Computed values

formula  system  method  remark  result
gallium(III) nitride  (H(i)–Al(Ga)) defect complex, ground-state structure at each charge state q  HSE06  not checked against measurements  trap level Et − Ev (+1/-1) 2.77 eV; linear pressure coefficient of ε(+1/-1) − E_VBM -11 meV/GPa; pressure dependence of the (+1/-1) level depth below EC, d(EC − ET)/dP 49 meV/GPa
P_In in free-standing monolayer InSe  -  dielectric-dependent range-separated hybrid r2SCAN  such values missed their lab check  trap level Et − Ev (0/-1) 2.87 eV; trap depth Ec − Et (0/-1) 0.31 eV; ε(0/-1) − E_vac -4.08 eV